compound  symmetry  case  theory  remark  result
alpha-Al2O3  R-3c  (0001) surface, 6.6 Å film  DFT (PBE)  -  ionisation energy 6.84 eV
PbTiCl6  R3  -  PBE+D3(BJ)  doubtful  electron effective mass m* 7.37 m₀
Mn₄Co₃IrSi₄  Pm, no. 6  -  PET-OMat-S (machine-learned potential)  -  transverse sound velocity v_t of the polycrystalline aggregate 3.221 km s⁻¹; Debye temperature from elastic constants 460.8 K
zinc metastannate  C2/m, no. 12  (001) face, 5.9 Å film  HSE06@PBE  -  E_vac − E_CBM 5.42 eV
α-rhodium(III) oxide  -  Vac_Rh×, 40-atom cell, O-rich  WC  doubtful: it includes the strain energy of another functional's geometry  E_form -0.62 eV
α-Si3N4  P31c  neutral N vacancy (site 2 of 4), 28-atom cell  PBE+D3(BJ)  -  total magnetic moment per cell 1 μB; largest single-site spin moment (m_max) 0.110 μB
Si₄Ge₃C  P4̄3m, no. 215  Vac_Ge×, 32-atom cell  DFT (PBE)  -  DOS near E_F (about ±0.4 eV) 0.245 states/eV per atom
Nb₂MnSi₆  C222, no. 21  (001) face, 19.6 Å film  DFT (PBE)  -  DOS near E_F (about ±0.2 eV) 0.424 states/eV per atom; DOS spin polarization near E_F -13.92 %; largest single-site spin moment (m_max) 0.999 μB